First-principles data

formula; symmetry; case; method; remark; result
ZnTe (zinc telluride); No. 216; full screw dislocation, Burgers vector 1/2⟨110⟩, line along ⟨110⟩, core structure: shuffle set, in the middle of a six-membered ring, dipole array with cores 21 Å apart; dielectric-dependent r²SCAN hybrid on r²SCAN geometries; the same calculation in r2SCAN missed its lab check; dislocation core energy difference from the r2SCAN lowest-energy core reconstruction 0.011 eV/Å
AlN (aluminum nitride); No. 186; threading dislocation of pure edge character (Burgers vector a), Burgers vector 1/3⟨11-20⟩, line along [0001], glide plane (1-100), core structure: open 10 ring, dipole array with cores 18 Å apart; HSE06 on r²SCAN geometries; "the same calculation in r2SCAN missed its lab check; depends a little on where the elastic correction puts the line; microscopy shows another core structure; its two lowest structures tie in other cells; the structures' cores lie at unlike spacings"; dislocation core energy difference from the r2SCAN lowest-energy core reconstruction 0.165 eV/Å
InN (indium nitride); No. 186; basal Shockley partial with an angle of 90° between its Burgers vector and line direction, Burgers vector 1/3⟨1-100⟩, line along ⟨11-20⟩, glide plane (0001), core structure: glide set, with the double-period reconstruction, dipole array with cores 17 Å apart; DFT-r2SCAN; "this method missed its lab check; the cell has little or no gap, so it may not be converged; depends a little on where the elastic correction puts the line; the structures' cores lie at unlike spacings"; core energy relative to the lowest-energy core structure in r2SCAN, average of the In and N cores 0.072 eV/Å
BP (boron phosphide); No. 216; interstitial Frank partial, Burgers vector 1/3⟨111⟩, line along ⟨110⟩, fault plane (111), core structure: 5/7 ring, with every atom fourfold, dipole array with cores 16 Å apart; dielectric-dependent r²SCAN hybrid on r²SCAN geometries; "the same calculation in r2SCAN missed its lab check; the cell has little or no gap, so it may not be converged; an electronic state is unsure"; core energy relative to the lowest-energy core structure in r2SCAN, average of the B and P cores 0.034 eV/Å
CdTe (cadmium telluride); No. 216; 90-degree Shockley partial, Burgers vector 1/6⟨112⟩, line along ⟨110⟩, glide plane (111), core structure: glide set, unreconstructed, dipole array with cores 22 Å apart; DFT-r2SCAN; "this method missed its lab check; the cell has little or no gap, so it may not be converged; the structures' cores lie at unlike spacings"; core energy relative to the lowest-energy core structure in r2SCAN, average of the Cd and Te cores 0.004 eV/Å
InP (indium phosphide); No. 216; full screw dislocation, Burgers vector 1/2⟨110⟩, line along ⟨110⟩, core structure: shuffle set, in the middle of a six-membered ring, dipole array with cores 20 Å apart; HSE06 on r²SCAN geometries; the same calculation in r2SCAN missed its lab check; dislocation core energy difference from the r2SCAN lowest-energy core reconstruction 0.017 eV/Å
ZnS (zinc sulfide); No. 216; perfect dislocation with an angle of 60° between Burgers vector and line direction, Burgers vector 1/2⟨110⟩, line along ⟨110⟩, glide plane (111), core structure: glide set, with a 5/7 ring and a single period, dipole array with cores 19 Å apart; dielectric-dependent r²SCAN hybrid on r²SCAN geometries; "the same calculation in r2SCAN missed its lab check; depends a little on where the elastic correction puts the line; the structures' cores lie at unlike spacings"; core energy relative to the lowest-energy core structure in r2SCAN, average of the S and Zn cores 0.110 eV/Å
Ge (germanium); No. 227; full screw dislocation, Burgers vector 1/2⟨110⟩, line along ⟨110⟩, core structure: glide set, reconstructed with a double period, dipole array with cores 20 Å apart; HSE06 on r²SCAN geometries; "the same calculation in r2SCAN missed its lab check; the lowest core is split in two, so its energy depends on the cell"; dislocation core energy difference from the r2SCAN lowest-energy core reconstruction 0.069 eV/Å